- Ag (space group Fm3̄m), self-supporting film (orientation (110), thickness 1.74 nm), 12 atomic layers: RPBE on rescaled r2SCAN geometries (remark: this method missed its lab check on elements' work functions) Φ 3.99 eV
- SiF2CH3 adsorbed on Ni/Si-terminated NiSi(010) (axes b < a < c): rev-vdW-DF2 (remark: this method missed its lab check) formation energy relative to CH₄(g), SiH₄(g), HF(g) and H₂(g) -3.12 eV
- monoclinic ZrO2 (space group P21/c), Te on O's site, on the O site with 4 Zr neighbours at a mean 2.21 Å, net spin 1 μB at charge +3 and 0 μB at charge +2, in a metastable form at charge +2: HSE06 hybrid DFT (remark: it has rearranged away from the named sites; one charge is never the lowest (negative U); the host also self-traps holes; such barriers missed their lab check, and real ones can be far lower) classical hole trapping barrier from configuration-coordinate potential energy curves, defect charge +2 before capture 0.54 eV, activation barrier for capture of a hole at charge +2, Marcus model 0.31 eV
- wurtzite ZnO alloyed with Ca at 41.7% of the cation sites, stress-free, one quasi-random Zn28Ca20O48 cell: DFT (PBEsol) (remark: not checked against measurements) unit-cell edge length a 3.480 Å, unit-cell dimension along the c axis 5.191 Å
- H-terminated Si(110) except at the reaction site, reaction PH3(g) → PH2* + H* (dissociative adsorption) at two bonded surface atoms (bare Ge and bare Ge), 1.25 nm² cell: RPBE//r2SCAN+rVV10 (remark: r2SCAN+rVV10 missed its lab check on barriers) ΔE‡ (from the adsorbed state) 0.78 eV, ΔETS with reactants at infinite separation as reference 0.56 eV, reverse barrier 1.47 eV
- dried amorphous SiO2, with strained, exposed Si and 1.4 free OH per nm², HfCl4 adsorbed on a full inhibitor layer of butanethiol (bound by BuSH → C4H9S* + H*; 0.7 per nm²), 1.45 nm² cell: rev-vdW-DF2//r2SCAN+rVV10 (remark: not checked against measurements; one patch of a glass that a learned potential made; the slab has a lower form) adsorption energy of the intact molecule, negative when bound -0.80 eV
- F atom loss from gaseous GeF₂Cl₂ to form GeFCl₂: ωB97M-V//ωB97X-D3(BJ) (remark: not checked against measurements) 0 K bond dissociation energy 5.12 eV
- amorphous mixed oxide of indium, gallium and zinc in the atomic proportions 1:3:6, In atom (bonded to 5 O; 2.67 Å from the defect) at an O vacancy holding two H (charge +2; as one H on metal and a hydroxyl; the missing O was bonded to 1 Ga and 3 Zn; nearest metals Ga at 1.8 Å, Zn at 2.1 Å, Zn at 2.3 Å, Zn at 2.8 Å and Zn at 3.3 Å): r2SCAN meta-GGA (remark: not checked against measurements; a learned potential made the glass; the structure isn't a minimum in HSE06; without the cell's charged background, about 0.2 eV higher per unit of positive charge; with the core hole its sign may differ) initial-state ΔBE(In 1s) vs. the In mean in the defect-free film 0.30 eV, In 1s binding energy shift without final-state effects, relative to the same atom in the absence of the defect 0.10 eV
- amorphous InZnO_x (In/Zn = 5/1), In atom (bonded to 6 O; 2.56 Å from the defect) at an O vacancy holding two H (charge +2; as one H on metal and a hydroxyl; the missing O was bonded to 3 In; nearest metals In at 2.1 Å, In at 2.1 Å, In at 2.3 Å, In at 3.4 Å and In at 3.6 Å): r2SCAN meta-GGA (remark: not checked against measurements; a learned potential made the glass; includes a lasting rearrangement of the glass; without the cell's charged background, about 0.2 eV higher per unit of positive charge; with the core hole its sign may differ) initial-state ΔBE(In 1s) vs. the In mean in the defect-free film -0.27 eV, In 1s binding energy shift without final-state effects, relative to the same atom in the absence of the defect -0.10 eV
- H* on Ir(211) with 5.5 pre-adsorbed H* per nm², 1.82 nm² cell: r2SCAN+rVV10//rev-vdW-DF2 (remark: the same calculation in rev-vdW-DF2 missed its lab check on clean surfaces; the clean surface's cell may differ in width) adsorption energy difference from the bare surface (positive if weaker) 0.33 eV
- InGaZnO4 (space group P2/m), Sb on Ga's site, with its cations ordered, in its lowest form at each charge: r2SCAN meta-GGA (remark: not checked against measurements) lowest principal elastic dipole moment at charge 0 (positive sign: defect expands the lattice) 8.4 eV, median of the three elastic dipole tensor eigenvalues for the defect with charge 0 (positive when the crystal tends to expand) 14.1 eV, largest principal value of the elastic dipole tensor in charge state 0 (positive for lattice expansion) 17.4 eV
- amorphous In-Zn oxide (In:Zn = 1:1), In atom (with a share of the trapped electrons; neighbours O at 2.18, 2.23, 2.25 and 2.60 Å; nearest metal In at 3.07 Å; 1.58 Å from the defect) at an O vacancy holding one H (charge -1; as H on metal; the missing O was bonded to 2 In and 1 Zn; nearest metals In at 1.6 Å, In at 1.8 Å, Zn at 2.3 Å, In at 3.2 Å and In at 3.3 Å): HSE06 ΔSCF on r2SCAN geometries (remark: not checked against measurements; a learned potential made the glass; the structure isn't a minimum in HSE06; it may ionize in a larger cell; metals trap two of the electrons, and in HSE06 such forms are almost never as stable as charge +1; without the cell's charged background, about 0.2 eV higher per unit of positive charge) In 3d core-level shift (CLS) from the mean In binding energy in the pristine film -0.29 eV